First-principles data

r2SCAN gives Au2Ag6Bi (Immm) a mean atomic volume of 18.8 Å³ per atom.
SevenNet-0 (machine-learned potential) predicts that BaSr₅Au₄Zn₄As₈ (C2/m, monoclinic) (under 2 GPa pressure) has a mean atomic volume of 24.2 Å³ per atom.